DFT results

An In atom (bonded to 5 O; 3.28 Å from the defect) at interstitial H (charge -1; as H on metal; nearest metals In at 1.8 Å, In at 2.2 Å, In at 2.8 Å, In at 3.0 Å and In at 3.3 Å) in amorphous In-Zn oxide (In:Zn = 5:1) was studied in HSE06 on r²SCAN geometries (remark: such values missed their lab check, which had only other elements; a learned potential made the glass; the structure isn't a minimum in HSE06; usually not the lowest form at this charge), where its C_Q (e²qQ/h) of ¹¹⁵In equals 223 MHz.

CHF$_3$ on θ-TaN(0001) carrying a complete NH overlayer in the lattice sites of the next N layer (molecularly adsorbed at 1.12 per nm²) was studied in r²SCAN+rVV10 (remark: an idealized termination), where its energy cost of deforming the surface to its adsorbed geometry equals 0.07 eV, its adsorbate deformation energy equals 0.01 eV, its interaction energy between the deformed adsorbate and the deformed surface equals -0.38 eV, its dispersion component of the adsorption energy from the nonlocal correlation functional equals -0.18 eV, its ΔE$_{ZPE}$ on adsorption equals 0.02 eV and its top harmonic vibrational wavenumber of the adsorbate equals 3103 1/cm.

An O atom (bonded to 3 Hf at 1.99 to 2.68 Å; 2.5 Å from the defect's centre; 3.3 Å into the amorphous HfO2 from the SiO2/HfO2 interface nearest the channel's upper face) at an O vacancy (charge 0; 1.6 Å into the amorphous HfO2 from the SiO2/HfO2 interface nearest the channel's upper face) in a stack of HfO$_2$/SiO$_2$ on a (001)-oriented silicon substrate was studied in HSE06 (remark: one small model of the interface; atoms move off their sites; the defect has rebonded away from its first site), where its net charge on O from ground-state IAO population analysis equals -0.78 e.

an In dangling bond (backed by two As and one O) near the interface of Al2O3 on In-terminated InAs(001) (0.7 Å into the InAs from interface 2, the lower cation-terminated (001) face of InAs against Al2O3, total charge 0, reaction: In• + NH3 → In-NH2 + H) was studied in HISS (remark: one path at one site in one model; the released atom ends up bonded, not free; more than one step, with one saddle converged; a carrier stays in the bands, so the reacting atoms have another charge; not checked against measurements), where its E$_a$ (forward) equals 2.24 eV and its barrier height for the reverse reaction equals 0.98 eV.

Within PBEsol on rescaled r²SCAN geometries, cleavage along a (0001) plane doped with Pd at Ru sites in elemental ruthenium (space group P6$_3$/mmc) (Γ_Pd = 3.95 nm⁻² (1 per 4 primitive 2D cells), cell charge q = 0, cleaved between atomic planes spaced by 2.13 Å) (remark: the same calculation in r2SCAN missed its lab check) is found to have a relaxed ΔW$_{sep}$ per Pd atom (bulk-to-surface E$_{seg}$, negative if embrittling) of -0.93 eV and a relative change in relaxed cleavage energy compared with the pristine crystal of -9.6 %.

Within HSE06, interstitial Co in α-Al2O3 (space group R-3c) (in the lowest form on its migration path) (remark: not checked against measurements) is found to have a relaxation volume ΔV$_{rel}$ of the +3 charge state, Fermi energy at the valence band edge of 12.6 Å^3 and a V$_{rel}$ (q = +3, E$_F$ = CBM) of 37.2 Å^3.

The complex formed by a missing oxygen atom and lutetium at the hafnium position (v$_{O}$–Lu$_{Hf}$) in monoclinic hafnium(IV) oxide (space group P2$_1$/c) (on O bonded to 3 Hf at 2.08 Å on average, magnetization 1 μB per cell at charge 0 and 0 μB per cell at charge -1) was studied in HISS (remark: the host also self-traps holes; such values missed their lab check), where its spectral width of the emission at T = 0 K (h⁺ capture, initial q = -1) equals 0.49 eV.

Within HSE06, interstitial O near the interface of monoclinic HfO2(001) on amorphous SiO2 (5.5 Å into the amorphous SiO2 from interface 1, bonded to 1 O at charge +2, bonded to 2 Si at charge -2) (remark: one site in one model; a metastable level; includes a wider rearrangement of the stack; not converged with the cell's size; its depth differs with its charge; this method missed its lab check) is found to have a CTL (-1/-2) relative to the m-HfO$_2$ VBM of 0.62 eV, an energy of the monoclinic HfO$_2$ CBM above the (-1/-2) defect transition level of 5.06 eV, an E$_t$ − E$_v$ (-1/-2), a-SiO$_2$ of 1.17 eV and a CTL (-1/-2) depth below the a-SiO$_2$ CBM of 6.30 eV.

Within DD-RSH-CAM, rhodium at the germanium position (Rh$_{Ge}$) in Ge$_4$SeS$_3$ (space group P-1) (at the 2i position of the ordered alloy, a site surrounded by 2 S and 1 Se atoms at 2.48 Å on average) (remark: a lower state may be missing; less sure for a partly filled d or f shell; a charge may not be stable) is found to have a charge-state transition level (-/3-) referenced to the VBM of 1.34 eV and a charge-state transition level (-/3-) under the CBM of 0.23 eV.

Within r²SCAN on r²SCAN+rVV10 geometries, a suspended 12-cation-layer-thick TiO$_2$ membrane cut parallel to the (110) plane of anatase (I41/amd) (3 H$_2$O(ads) per side per cell, cell area 25 Å²) (remark: not checked against measurements; some molecules are loosely bound and turn easily; sensitive to the arrangement of H) is found to have an abs(E$_{vac}$(top face) − E$_{vac}$(bottom face)) of 0.05 eV.

Within PBEsol ΔSCF on r²SCAN+rVV10 geometries, a surface Si atom (bonded to O and 2 C, and to O of the adsorbate; 1.3 Å below the adsorbate-free surface's top heavy atom) beside reacted O2 (turned into CH3O2 (with CH3 from the slab, on Si)) on a-SiO$_2$ terminated by OSi(CH3)3 (2.1 nm⁻²) and OH (2.1 nm⁻²) (coverage = 0.69/nm2) (remark: its lab check passed, but had no case like this; one small patch, and a learned potential made the glass; the surface is metastable, as it has a lower form; other products may be lower) is found to have a Si 2p3/2 binding energy (referenced to the vacuum level of the adsorbate-free surface, calibrated to one measured line) of 106.28 eV and a Si 2p3/2 binding energy shift relative to the substrate peak of -1.84 eV.

A surface Ti atom (bonded to H and 8 Si; 0.1 Å below the adsorbate-free surface's top heavy atom) beside reacted AlHMe2 (split into C2H6Al (on Si and Ti) and H (on Si and Ti)) on bare C54-TiSi2(001) (coverage 0.64 per nm²) was studied in r²SCAN ΔSCF on r²SCAN+rVV10 geometries (remark: its lab check passed, but had no case like this; the thin slab distorts; the surface is metastable, as it has a lower form; other products may be lower), where its Ti 2p3/2 binding energy shift relative to the substrate peak equals 0.34 eV, its Ti 2p3/2 XPS shift due to initial-state effects, measured from the substrate's own peak equals 0.67 eV and its final-state contribution to the Ti 2p3/2 core-level shift relative to the substrate peak equals -0.33 eV.

Within RPBE//rev-vdW-DF2, CH3 adsorbed on Al/Sc-terminated Al3Sc(111) precovered with 10.3 Sc per nm² (1.16 nm² cell) (remark: the same calculation in rev-vdW-DF2 missed its lab check on clean surfaces) is found to have an E$_{ad}$ (negative = bound) of -2.27 eV and an adsorption energy penalty vs. the clean surface (positive = weaker binding) of -0.61 eV.

Within r2SCAN, the O atom (of those within 4 Å) whose 1s level changes most at interstitial H (charge -1) in amorphous In-Ga-Zn oxide (In:Ga:Zn = 1:1:2) (remark: such values missed their lab check; a learned potential made the glass; some sites include a lasting rearrangement of the glass; most sites probably have a lower form) is found to have an average magnitude of C_Q = e²qQ/h for ¹⁷O over the 3 sites with a bonding environment of 1 In and 2 Ga of 4.95 MHz and a ¹⁷O quadrupole coupling constant magnitude C_Q averaged over the 5 sites where the ¹⁷O bonds to 1 In, 1 Ga and 1 Zn of 4.79 MHz.

Interstitial germanium (Ge$_{i}$) diffusion in wurtzite beryllium monoxide (space group P6$_3$mc) (path: the lowest for long-range travel within one plane, charge 0) was studied in PBEsol (remark: a rival form or path lies close; not checked against measurements), where its lowest principal value of the elastic dipole difference, saddle point minus orientation-averaged ground state (positive = expansive) equals -10.1 eV, its middle eigenvalue of ΔP = P$_{saddle}$ − ⟨P$_{ground}$ state⟩, with ⟨ ⟩ the average over orientations (positive for lattice expansion) equals 10.3 eV and its highest principal value of the activation elastic dipole tensor (saddle point minus orientation-averaged ground state, positive for expansion) equals 14.0 eV.

The reaction Ga(CO)* + 3 F* → Ga vacancy + GaF3(CO)(g) at a top Ga atom (originally bonded to 5 F) on GaF3(01-12) at its fivefold site (2.01 nm² cell) was studied in ωB97M-V//r²SCAN+rVV10 (remark: not checked against measurements), where its energy to desorb the etch product equals 4.90 eV.

A Zn atom (neighbours O at 1.90, 1.92 and 1.97 Å; H at 1.76 Å; nearest metal Zn at 2.87 Å; 1.76 Å from the defect) at an O vacancy holding one H (charge +1; as H on metal; the missing O was bonded to 2 In and 2 Zn; nearest metals Zn at 1.8 Å, In at 2.0 Å, In at 2.5 Å, Zn at 2.7 Å and In at 3.5 Å) in amorphous multicomponent oxide with In, Ga and Zn cations in a mole ratio of 2:1:3 was studied in r2SCAN (remark: such values missed their lab check; a learned potential made the glass), where its ⁶⁷Zn NMR quadrupolar coupling parameter C_Q equals -25.8 MHz and its EFG tensor asymmetry equals 0.79.

An O atom (bonded to 2 In and 1 Ga; 1.71 Å from the defect) at interstitial H (charge -1; as a hydroxyl; nearest metals Ga at 2.3 Å, Ga at 2.5 Å, In at 2.5 Å, Ga at 2.9 Å and In at 3.0 Å) in indium gallium oxide (amorphous, 1 In per 2 Ga) was studied in r2SCAN (remark: not checked against measurements; a learned potential made the glass; metals trap two of the electrons, and in HSE06 such forms are almost never as stable as charge +1; includes a lasting rearrangement of the glass; without the cell's charged background, about 0.2 eV higher per unit of positive charge; with the core hole its sign may differ), where its ΔE$_B$(O 1s, initial state) with respect to the pristine-film O average equals -0.27 eV and its defect-induced initial-state shift in the O 1s binding energy of the same atom equals 0.41 eV.

Within DD-r²SCAN + one-dimensional multiphonon theory with HSE06 coupling, nickel at the zirconium position (Ni$_{Zr}$) in m-zirconium(IV) oxide (net spin moment: 1 μB for charge +1, 2 μB for charge 0) (remark: the same atoms are lower as another defect; the carrier changes its orbital on the way; the host also self-traps holes; from an extrapolated curve; such values missed their lab check badly, and real capture can be far faster) is found to have a σ$_p$ (direct multiphonon, 300 K, q = 0) of 7.1e-16 cm².

Within r2SCAN, a Zn atom (bonded to 4 O; to 5 O without the defect; 3.43 Å from the defect) at an O vacancy holding one H (charge +1; as H on metal; the missing O was bonded to 2 In and 1 Zn; nearest metals Zn at 2.0 Å, In at 2.1 Å, In at 2.5 Å, Zn at 2.8 Å and Zn at 3.2 Å) in indium zinc oxide (amorphous, 1 In per 5 Zn) (remark: such values missed their lab check; a learned potential made the glass; the sign means little, as η is near 1) is found to have a ⁶⁷Zn NMR quadrupolar coupling parameter C_Q of -16.1 MHz and an EFG tensor asymmetry of 0.93.

Within HSE06, the complex formed by hydrogen at an interstitial site and titanium at the gallium position (H$_{i}$–Ti$_{Ga}$) in β-gallium sesquioxide (space group C2/m) (charge +1, spin 1/2, on the Ga site with 6 O at a mean 2.00 Å, about C1 symmetry, nucleus: Ga with 4 O at 1.83 to 1.87 Å, 3.42 Å from the atom with the most spin) is found to have a ⁶⁹Ga quadrupole coupling constant of 16.3 MHz, an asymmetry parameter of the electric-field-gradient (EFG) tensor of 0.64, a spin-up minus spin-down electron count in the atom's Voronoi cell of 0.002 electrons, a s-orbital spin population in the atom's PAW sphere of 0.001 electrons and a p-orbital spin population in the atom's PAW sphere of 0.001 electrons.

Within r²SCAN+rVV10, 3MS on a bare Ni(111) slab (molecularly adsorbed at 1.20 per nm²) (remark: at best metastable, as a reacted form is lower in r2SCAN+rVV10) is found to have an energy cost of deforming the surface to its adsorbed geometry of 0.00 eV, an adsorbate deformation energy of 0.01 eV, an interaction energy between the deformed adsorbate and the deformed surface of -0.50 eV and a dispersion component of the adsorption energy from the nonlocal correlation functional of -0.36 eV.

Within PBEsol on r²SCAN geometries, an extra Ga atom in amorphous Ta3N5 (charge +3, Fermi level at mid-gap, mean over cells' lowest sites) (remark: not checked against measurements; a learned potential made the glass) is found to have a solution energy relative to bulk Ga of -1.84 eV and a solution energy relative to a free Ga atom of -4.91 eV.

Within rev-vdW-DF2, the reaction CHC(O)O* → CC(O)O* + H* on Rh(100) (remark: this method missed its lab check) is found to have a transition-state energy relative to the adsorbed reactant of 0.73 eV.

t-phase ZrO$_2$ (P42/nmc) with 12.5 cation % Al filled layer by layer into adjacent cation planes stacked along [010] of the polar phase and compensating vacancies at 3.12% of the O positions (Zr$_{28}$Al$_4$O$_{62}$ supercell, zero stress) was studied in r²SCAN+rVV10 (remark: this method missed its lab check; the polar phase is strongly distorted), where its energy above the polar orthorhombic phase (Pca2_1) equals -31.6 meV per formula unit.

Within optB86b-vdW on r²SCAN geometries, silver at the silicon position (Ag$_{Si}$) in ruthenium monosilicide (space group Pm-3m) (chemical potentials bounded by the elemental phases or spontaneous vacancy formation, competing compounds not considered) (remark: not checked against measurements; may not be converged with the cell's size) is found to have a heat of solution of bulk silver at the Ru-rich limit of 1.53 eV and a heat of solution of bulk silver at the Si-rich limit of 2.13 eV.

Within r2SCAN, layered hexagonal (held flat) GaN with Sr on 12.5% of the cation sites and Zr on 12.5% of the cation sites (stress-free, one quasi-random Ga36Sr6Zr6N48 cell) (remark: not checked against measurements) is found to have a unit-cell parameter a of 3.481 Å and a c-axis lattice parameter of 4.828 Å.

An In atom (bonded to 5 O; 3.34 Å from the defect) at an O vacancy (charge +2; the missing O was bonded to 3 In and 1 Zn; nearest metals Zn at 1.8 Å, In at 2.5 Å, In at 2.7 Å, In at 2.7 Å and Zn at 3.0 Å) in amorphous In-Zn oxide (In:Zn = 1:1) was studied in r2SCAN (remark: not checked against measurements; a learned potential made the glass; includes a lasting rearrangement of the glass; without the cell's charged background, about 0.2 eV higher per unit of positive charge; with the core hole its sign may differ), where its ΔE$_B$(In 1s, initial state) with respect to the pristine-film In average equals -0.54 eV and its defect-induced initial-state shift in the In 1s binding energy of the same atom equals -0.41 eV.

An O atom (bonded to 1 H at 0.96 Å, 1 Al at 1.90 Å and 1 In at 2.26 Å; bonded to the added H; 1.2 Å into the amorphous Al2O3 from the interface) at an O vacancy with added 2 H (charge +2; 0.1 Å into the amorphous Al2O3 from the interface) in a stack of amorphous Al2O3 on amorphous InGaZn4O7 was studied in PBEsol ΔSCF on HSE06 geometries (remark: atoms' shifts narrowly missed their lab check; one small model of the interface; includes a wider rearrangement of the stack; atoms move off their sites), where its E$_B$ − ⟨E$_B$⟩ for O 1s (average taken inside the amorphous Al$_2$O$_3$ without the defect) equals 1.32 eV, its O 1s core-level shift in the initial-state approximation, relative to the average for atoms inside the amorphous Al$_2$O$_3$ in the absence of the defect equals 1.53 eV and its final-state contribution to the O 1s core-level shift relative to the mean line inside defect-free amorphous Al$_2$O$_3$ equals -0.21 eV.

Within r2SCAN, Ta impurity at the Sigma 11 (332) symmetric tilt boundary about [1-10] in fcc Cu (solute on the Cu site 0.7 Å away from the interface plane, boundary area of 1.20 nm² per solute atom) (remark: this method missed its lab check) is found to have an E$_{seg}$ vs. substitutional solute in bulk Cu (E$_{seg}$ < 0: segregation favored) of -0.19 eV.

Cu diffusion along the coincidence interface of Ru(0001) with Al-terminated α-Al2O3(0001) (3:1 coincidence cell, rotation angle 30°, Al$_2$O$_3$ strained by -1.6% and -1.6%) was studied in PBEsol (remark: the same calculation in r2SCAN missed its lab check; an idealized interface; the cell's two interfaces act on each other across the thin layer), where its activation energy Q for diffusion parallel to [2-1-10], incl. any defect formation equals 3.50 eV and its activation energy Q for diffusion parallel to [01-10], incl. any defect formation equals 3.50 eV.

Within DD-PBE0 on HSE06 geometries, the complex formed by hafnium at the yttrium position and hafnium at the yttrium position (Hf$_{Y}$–Hf$_{Y}$) in cubic yttrium sesquioxide (q = -1, S = 1/2, 6-fold and 6-fold coordinated Y sites with mean O–Y distances of 2.28 and 2.28 Å, approximate C1 symmetry) is found to have a total net spin on hafnium atoms of 0.00 electrons, a total net spin on oxygen atoms of 0.37 electrons and a total net spin on yttrium atoms of 0.62 electrons.